monoclinic ZrO2 in #14, oxygen vacancy next to niobium incorporated on the zirconium sublattice (V_O–Nb_Zr), charge 0, spin 1/2, on the O site with 4 Zr at a mean 2.21 Å, about C1 symmetry, nucleus: Zr with 7 O at 2.05 to 2.28 Å, 3.41 Å from the atom with the most spin by PBEsol on HSE06 geometries (remark: hardly checked against measurements for such a metal; the isotropic part lacks core polarization) -> ⁹¹Zr anisotropic hyperfine coupling constant b (A∥ = a + 2b) -0.52 MHz